Computed values

| Crystal | Case | Method | Remark | Result |
|---|---|---|---|---|
| N interstitial defect near the interface between SiO$_{2}$ and the underlying Si$_{3}$N$_{4}$ | 1.7 Å from interface 1 in a-SiO$_{2}$, bonded to 3 Si for q = +1 and to 2 Si for q = -3 | hybrid DFT (HSE06) | one site in one model; one charge is only metastable; includes a wider rearrangement of the stack; the defect moves or rebonds away from this site; not converged with the cell's size; this method missed its lab check | transition level above valence band of amorphous Si3N4 (+1/0) -0.11 eV; transition level below conduction band of amorphous Si3N4 (+1/0) 4.56 eV; transition level above valence band of amorphous SiO2 (+1/0) 2.30 eV; transition level below conduction band of amorphous SiO2 (+1/0) 5.18 eV |
| an N vacancy near the interface of amorphous Al2O3 on amorphous Si3N4 | 4.1 Å into the amorphous Si3N4 from interface 2, at a site bonded to 2 Si | DFT (r2SCAN) | one site in one model; one charge is only metastable; the glass itself may hold the carrier; its rebonding leaves an atom further out short of a bond; not converged with the cell's size; the same calculation in HSE06 missed its lab check | transition level above valence band of amorphous Si3N4 (+3/+2) -0.08 eV; transition level above valence band of amorphous Si3N4 (+3/+1) -0.28 eV |